At the rev-vdW-DF2 level, adsorbed CH3NC(CH3)NCH2 on the Ni-terminated (100) surface of δ-Ni2Si (axis convention b < a < c) (remark: this method missed its lab check) shows an adsorption energy ΔE_ads (exothermic negative) of -2.77 eV and a ΔE_form with CH4, NH3 and H2 gases as the energy reference of 3.37 eV.
According to RPBE-D3//r2SCAN+rVV10, N2 adsorbed on Si(100)-(2×1), with one H on each dimer atom (coverage 0.85 per nm², intact) (remark: not checked against measurements) has an adsorbate binding energy Eb (more negative = stronger binding) of -0.10 eV.